Calculated properties

crystal & method & binding energy [meV/Å²] & spacing [Å] & interface dipole [eV] \\
\hline
CH on Bi2Te2Se & r2SCAN+rVV10 & 12.8 & 2.96 & -0.0916 \\